DFT results

Rb$_{3}$KGe$_{2}$As$_{4}$ [Cm] was studied in AM05 (remark: doubtful: it includes the strain energy of another functional's geometry), where its energy of mixing from Rb2GeAs2 and K2GeAs2 in the Ibam structure equals 2.030 meV/atom.